First-principles data

Formula	Space group	Case	Theory	Remark	Result
Zr2BC	Amm2	-	N12	-	computed energy band gap 0.00 eV
Sc2Sr2Si2PN5	P1, triclinic	-	PBEsol	-	lowest zone-centre optic mode frequency (negative when imaginary) 95.15 cm^-1; average high-frequency dielectric constant 6.868; direction-averaged n(0) 2.621
ordered YIn0.5Al0.5	Amm2, orthorhombic	constrained to the Y2InSn lattice	optB88-vdW	-	computed energy band gap 0.00 eV
GaLi2NaI4	I4/mmm, tetragonal	-	PBEsol	-	average high-frequency dielectric constant 5.626; direction-averaged n(0) 2.372; optical birefringence (extraordinary minus ordinary) -0.258
PbPt4	I4/m, tetragonal	-	PET-MAD-S 1.6 (machine-learned potential)	without LO-TO splitting	highest optical phonon frequency at Γ 138 cm^-1
CuLu3O6	P-1, triclinic	+3% uniaxial deformation along [100]	LDA	-	computed minimum direct band gap 0.868 eV
Mg4SiGe	R-3m	-	LDA	-	formation enthalpy -0.24 eV atom⁻¹
CaGeTe2	Pm, monoclinic	-	MACE-MPA-0 (machine-learned potential)	-	average volume per atom 31.5 Å3/atom